DFT results

With r2SCAN on r2SCAN+rVV10 geometries, we obtain for a surface Mo atom (bonded to O and 10 Mo, and to 2 C of the adsorbate; 1.1 Å below the adsorbate-free surface's top heavy atom) beside intact adsorbed C2H4 on Mo(110) with half a monolayer of O adsorbed at three-fold hollows in a (2×1) pattern (coverage 0.89 × 10¹⁴ cm⁻²) (remark: a bond of the surface opens) a ground-state q_Bader(Mo) of 0.65 e and a Q_Bader of Mo (final state, incl. core-hole charge) of 0.18 e. With r2SCAN, we obtain for O on the S site (O_{S}) in 2H-MoS2 (space group P63/mmc) (2H stacking, cell parameters taken from experiment, defect charge 0) an avg. Bader charge (3 Mo sites, 2.1 Å from defect center) of 1.39 e, a Bader charge on a single S atom at 2.7 Å from the defect centre of -0.61 e, an avg. Bader charge (5 S sites, 3.1 Å from defect center) of -0.63 e, a Bader charge on a single S atom at 3.2 Å from the defect centre of -0.63 e, an avg. Bader charge (3 Mo sites, 3.8 Å from defect center) of 1.26 e and an avg. Bader charge (2 S sites, 4.0 Å from defect center) of -0.62 e. With r2SCAN, we obtain for Mo on the Al site (Mo_{Al}) in hexagonal Ti2AlN (space group P63/mmc) a partial charge on molybdenum from Bader analysis of -1.64 e, a Mo site moment, m(Mo) of 0.0 μ_B, a trace of the relaxation volume tensor of 0.0 Å3, a minimum Mo-Ti distance of 2.81 Å and a minimum Mo-Al distance of 2.93 Å. Calculations on a Mo atom (in ClMoO2; bonded to 2 O and Cl, and to O of the surface) of reacted MoO2Cl2 (split into ClMoO2 (on Ga and O) and Cl (on Zn)) on clean amorphous InGaZnO4 surface (coverage 0.86 × 10¹⁴ cm⁻²) with r2SCAN on r2SCAN+rVV10 geometries (remark: one small patch, and a learned potential made the glass; other products may be lower; less sure, as electrons probably drifted into a level that the hole pulls down) yield a Q_Bader of Mo (final state, incl. core-hole charge) of 2.22 e and a ΔN_Bader of the adsorbate (core-hole state minus ground state, overestimates charge transfer) of 0.66. With r2SCAN on r2SCAN+rVV10 geometries, we obtain for a Mo atom (bonded to 2 O and 2 Cl, and to 2 N of the surface) of intact adsorbed MoO2Cl2 on Si(100)(2×1) with 0.5 ML NH2 and 0.5 ML H paired on each dimer, with NH2 confined to one side of the row (coverage 0.85 × 10¹⁴ cm⁻²) (remark: at best metastable, as a reacted form is lower) a ground-state q_Bader(Mo) of 2.49 e. Calculations on a Mo atom (bonded to 10 Mo at 2.56 to 3.20 Å and 1 Al at 2.57 Å; in the electrode's outer plane) in a stack of amorphous Al2O3 layer contacted on both sides by Mo(110) with r2SCAN (remark: one small model of the interface; the stack has a lower, rebuilt form) yield a q_Bader(Mo) in the ground state of -0.48 e. Calculations on an extra Mo atom in organosilicate glass (SiCOH) with CH2 as a quarter of its bridges (charge +1, mean over cells) with r2SCAN (remark: the glass is a bond-switching model; an electronic state is unsure) yield a Bader charge of Mo at the transition state of migration of 0.90 e, a total magnetic moment at the transition state of migration of 5 μ_B, a Mo nearest-neighbor distance at the top of the migration barrier of 2.15 Å and a distortion energy of the amorphous matrix at the saddle point for migration of 0.65 eV. Calculations on interstitially incorporated Mo in amorphous Ru46W28N26 (starting positions at the largest voids, after relaxation, mean over sites) with r2SCAN (remark: a learned potential made the glass) yield a Mo Bader charge in the transition state for the lowest-barrier migration hop of 1.22 e, a Bader volume of Mo at the transition state of the easiest hop of 12.6 Å3, a magnetic moment of Mo at the easiest hop's saddle of 0.0 μ_B and a minimum Mo–neighbour separation at the saddle point of the most facile hop of 2.02 Å. Calculations on single Mo atom on freestanding monolayer 1H-TaS2 with an O_S substitutional defect in the upper face (landing site for approach from below) with rev-vdW-DF2 yield a Bader partial charge of molybdenum of 0.71 e, a Hirshfeld magnetic moment of Mo of 0.00 μ_B, a spin moment of the whole cell (N↑ − N↓) of 0 μ_B, a minimum Mo–S distance of 2.24 Å and a minimum Mo–Ta distance of 2.64 Å.